DFT results

Within r²SCAN, RuNiLaAs2 [P4/nmm] is found to have a resistivity–mean free path product along the worst axis of 23.1 ×10⁻¹⁶ Ω m². CuRh3Y2Ge4 [P-4m2] was studied in r²SCAN, where its resistivity–mean free path product along the worst axis equals 24.3 ×10⁻¹⁶ Ω m². Within r²SCAN, Ag5MgEu [I-4m2] is found to have a resistivity–mean free path product along the worst axis of 16.6 ×10⁻¹⁶ Ω m² and a spin polarization of the current of -24 %. SnHg2S [P21/m] was studied in r2SCAN+rVV10, where its resistivity–mean free path product along the worst axis equals 87.1 ×10⁻¹⁶ Ω m². Within r²SCAN, CaIrCuSi2 [I-4m2] is found to have a resistivity–mean free path product along the worst axis of 14.6 ×10⁻¹⁶ Ω m². Within r²SCAN, Ga2Pd9Hf [P4/mmm] is found to have a resistivity–mean free path product along the worst axis of 18.9 ×10⁻¹⁶ Ω m². Rh2Pt3 [I4/mmm] was studied in r²SCAN, where its resistivity–mean free path product along the worst axis equals 9.19 ×10⁻¹⁶ Ω m². Within r2SCAN+rVV10, Hf3Te4 [P63/m] is found to have a resistivity–mean free path product along the worst axis of 94.3 ×10⁻¹⁶ Ω m².